{"formula": "NH₄⁺-assisted Hf–O cleavage by aqueous HF₂⁻ in the Hf(OH)₃-OHf(OH)₃ model of HfO₂", "case": "extra explicit H2O: 3, etchant: 1 mol/L, preassociated, pathway: metal binds incoming ligand first", "xc": "r2SCAN-D4/SMD//B3LYP-D4", "remark": "this method missed its lab check; the metal has fewer neighbors than in many solids, so may react far more easily than its film; the metal may hold too few waters; ωB97M-V's barriers on metals are below measured ones; forms with a further bridge, which can be much lower, were left out", "largest free energy barrier at 25 °C measured from the reactants or any preceding minimum [kJ mol⁻¹]": 47.0, "common logarithm of the transition-state theory (TST) rate per bond per second with 1 molar pre-associated etchant at 25 °C": 4.6}
{"formula": "zinc blende cadmium telluride", "case": "Ag–Na defect pair (Ag_Cd–Na_Cd), charge 0, Cs symmetry, local vibrational mode: the 3rd highest of 4 found about its light atoms", "xc": "HSE06 at r2SCAN's lattice", "remark": "may lie within the host's longitudinal optical band", "vibrational wavenumber in the harmonic approximation using a cell with 64 sites and a single k point [cm-1]": 164}
{"formula": "V_O near the SiO₂/Si(001) interface", "case": "5.9 Å into the amorphous SiO2 from interface 1, total charge 0, reaction: Si-Si + a free H atom → Si• + H-Si, or a bridge of H", "xc": "RPBE", "remark": "one path at one site in one model; not checked against measurements", "initial-state energy vs. neutral site plus a gas-phase H atom [eV]": 0.18, "E_final (ref. neutral site + isolated H atom) [eV]": -0.63}
{"formula": "beta-silicon nitride", "sg": "P6₃/m, #176", "case": "Ir atom occupying a Si lattice site, charge -2, spin 1/2, about C1 symmetry, nucleus: Si with 4 N at 1.63 to 1.75 Å, 3.16 Å from the atom with the most spin", "xc": "DFT-HSE06", "remark": "the ground state is unsure; the isotropic part lacks core polarization", "²⁹Si isotropic hyperfine coupling constant [MHz]": -7.43, "anisotropic ²⁹Si hyperfine constant b (A∥ = a + 2b) [MHz]": -1.05}
{"formula": "diamond cubic Si", "sg": "Fd-3m", "case": "Au on Si's site next to Se on Si's site, charge +2, spin 1/2, about Cs symmetry, nucleus: Si with 3 Si at 2.32 to 2.38 Å and 1 Au at 2.43 Å, 4.04 Å from the atom with the most spin, mean of 2 alike", "xc": "PBEsol on HSE06 geometries", "remark": "the isotropic part lacks core polarization", "²⁹Si isotropic hyperfine coupling constant [MHz]": -15.1, "anisotropic ²⁹Si hyperfine constant b (A∥ = a + 2b) [MHz]": -7.03}
{"formula": "low-density amorphous structure of InGaZnO₄ at 5.53 grams per cubic centimetre", "case": "O atom (neighbours Ga at 1.83 Å (which has 4 O), In at 2.16 Å (5 O), In at 2.33 Å (6 O), In at 2.44 Å (5 O); 3.4 Å from the defect) at an O vacancy with one H 2.1 Å away (charge 0; as H on metal; the missing O was bonded to 2 In and 1 Zn; the metals nearest to the vacant site are In at 2.1 Å, In at 2.1 Å, Zn at 2.4 Å, Zn at 3.6 Å and Zn at 3.6 Å)", "xc": "LAK on r2SCAN geometries", "remark": "a learned potential made the glass; the structure isn't a minimum in HSE06; it may ionize in a larger cell; this form is never the stable one in HSE06", "local s spin magnetization inside the PAW sphere [electrons]": 0.005, "p-projected spin density integrated over the atomic PAW sphere [electrons]": 0.031}
{"formula": "CrF₃(011̄2) at its fivefold site", "case": "reaction Cr* + F* + Al(CH3)3(g) → Cr(CH3)* + AlF(CH3)2(g) at a top Cr atom (originally bonded to 5 F), 1.27 nm² surface cell", "xc": "r2SCAN+rVV10", "remark": "not checked against measurements", "ΔE of ligand uptake [eV]": -0.11}
{"formula": "bilayer ZnI₂ of CdI₂ type with parallel layers in AbC/AbC stacking", "case": "stacking listed bottom to top, anions in uppercase", "xc": "DFT (LDA)", "remark": "not checked against measurements", "vertical distance between the nearest atomic planes of adjacent layers [Å]": 3.372, "in-plane rigid-layer mode frequency [cm-1]": 13.4, "layer-breathing mode (LBM) frequency for rigid layers [cm-1]": 25.1}
{"formula": "CH2NH adsorbed on Al-terminated NiAl(100)", "xc": "detailed balance with unit sticking on r2SCAN+rVV10//rev-vdW-DF2", "remark": "the same calculation in rev-vdW-DF2 missed its lab check on binding energies", "log10 k_des (s⁻¹) at 200 °C": -14.2, "log10 k_des (s⁻¹) at 300 °C": -8.6, "log10 k_des (s⁻¹) at 400 °C": -4.7}
{"formula": "near-interface Ge dangling bond with two Si and one Ge back-bonds at SiO₂ on strain-relaxed Si₀.₅Ge₀.₅(001)", "case": "1.4 Å into the Si0.5Ge0.5 from interface 1, total charge +1, reaction: Ge-H → bare Ge + H in a nearby bond", "xc": "DFT-HSE06", "remark": "one path at one site in one model; this method missed its lab check", "ETS − EFS [eV]": 0.50}
{"formula": "monoclinic HfO2", "sg": "P21/c", "case": "S on O's site next to Si on Hf's site, charge +1, spin 1/2, on the O site with 4 Hf at a mean 2.20 Å, about C1 symmetry, nucleus: Hf with 6 O at 1.99 to 2.22 Å and 1 S at 2.57 Å, 2.57 Å from the atom with the most spin", "xc": "PBEsol on HSE06 geometries", "remark": "this charge is never the stable one", "∫(ρ↑ − ρ↓) dV over the atom's Voronoi cell [electrons]": 0.021}
{"formula": "Mo(110)-(2×1)-O with O in threefold hollows at half-monolayer coverage", "case": "band of the symmetric C-H stretch of CH3 bonded to Si (3 modes per cell) at the reacting site after the step SiMe3(NMe2) → SiMe3* + NMe2*, cell area 1.1 nm²", "xc": "r2SCAN+rVV10", "remark": "such values missed their lab check in r2SCAN+rVV10; the product may have lower forms", "intensity-weighted centroid of the harmonic frequencies [cm-1]": 3010, "anharmonic frequency (Morse estimate) [cm-1]": 2880, "harmonic frequency of the deuterated isotopologue (D replacing H) [cm-1]": 2163}
{"formula": "N-decorated O vacancy near the interface of amorphous SiO₂ on amorphous InGaZnO₄", "case": "3.3 Å into the a-InGaZnO₄ from interface 1", "xc": "DFT-r2SCAN", "remark": "one site in one model; includes a wider rearrangement of the stack; a lower structure may be missing; the passivant doesn't stay bonded at the defect; an unsure charge correction; not checked against measurements", "E_reaction (passivation, N₂ reservoir) at EF = E_midgap of amorphous InGaZnO₄, negative for exothermic [eV]": 0.03, "E_reaction (passivation by NH₃, −3/2 H₂) at EF = E_midgap of a-InGaZnO₄, negative for exothermic [eV]": 1.02}
{"formula": "reaction (CH3)2NNH2* → N(CH3)2* + NH2* on Ir(111) precovered with 1.9 (MeCp) per nm²", "case": "surface cell area 1.61 nm²", "xc": "optB88-vdW//rev-vdW-DF2", "remark": "the same calculation in rev-vdW-DF2 missed its lab check on clean surfaces' barriers", "reaction barrier measured from the adsorbed reactant [eV]": 0.29}
{"formula": "otherwise clean Si0.25Ge0.75(001)-2×1", "case": "band of the bend of SiH bonded to two Ge and Si (the lower in wavenumber of 2 such; one mode per cell) at the reacting site before the step H* + H* → H2(g) (at neighbouring atoms of two dimers in one row (Si-H and Si-H)), 2.5 nm² cell", "xc": "rev-vdW-DF2", "remark": "not checked against measurements", "integrated IR absorption intensity per cell, polarised along the surface normal [km/mol]": 0.0}
{"formula": "(CH₃)₂NNH₂ adsorbed on CO-precovered Ru(0001) with 9.8 CO per nm²", "case": "surface cell area 1.02 nm²", "xc": "rev-vdW-DF2", "remark": "the layer rearranges into a higher form than its reference, and a lower one may exist", "smallest bond length between N of the adsorbate and Ru of the surface [Å]": 2.17, "longest intra-adsorbate C-N bond length [Å]": 1.49, "N–N bond length in the adsorbate [Å]": 1.48}